First-principles data

BaIrRhB2 (I-4m2, tetragonal) by LDA -> density of states within about 0.2 eV of the Fermi level 0.248 states/eV per atom
V2WCr3 (100) surface (Cmmm, orthorhombic), 8.3 Å film by PBEsol -> density of states within about 0.2 eV of the Fermi level 0.955 states/eV per atom
Y4ScCu5 (P4/mmm, tetragonal) by r²SCAN+SOC -> density of states within about 0.2 eV of the Fermi level 0.596 states/eV per atom
MgAu4CuAl2 (10-10) surface (R-3m, rhombohedral), 5.1 Å film by HSE06 (remark: doubtful: the cells may differ in a second way, such as a distortion that only some of them made, so their differences needn't come from the stated change) -> density of states within about 0.2 eV of the Fermi level 0.260 states/eV per atom